{"formula": "monoclinic AlC₃NSi₃", "sg": "Pm", "xc": "r2SCAN", "Al-site bond length averaged over the 4 nearest neighbours [angstrom]": 1.959}
{"formula": "tetragonal Au₂BaO₄", "sg": "I4₁/a", "xc": "AM05", "calculated direct gap Eg,dir [eV]": 1.557}
{"formula": "orthorhombic Ag₂Cl₃Cs", "sg": "Immm", "xc": "r2SCAN", "lowest ω_opt(Γ) (< 0 if imaginary) [1/cm]": 32.41, "average high-frequency dielectric constant": 3.342, "directionally averaged long-wavelength refractive index": 1.828}
{"formula": "orthorhombic AgCu₄In", "sg": "Cmmm", "xc": "r2SCAN", "B0 [GPa]": 127}